With r2SCAN0, we obtain for Ba₄SnGe₃O₁₂ (P1, no. 1) (ε_biax = +2% in the (001) plane, all other strains zero) a calculated lowest direct bandgap of 5.790 eV.